DFT results

1T-TiSe2 in P-3m1 by PBE+D3(BJ) => mass per unit volume 5.558 g/cc, average nearest-neighbor distance 2.541 Å, a 3.482 Å, cell length c 5.857 Å, avg. NN distance at the Ti site (6 neighbors) 2.541 Å; vs measured: density = 5.26 g/cm³ (hexagonal), a = 3.53 Å (hexagonal)
trigonal AuCuInSn in P3m1, no. 156 by DFT-PBE => lowest optical-branch frequency at the BZ center (negative for an imaginary mode) 81.59 1/cm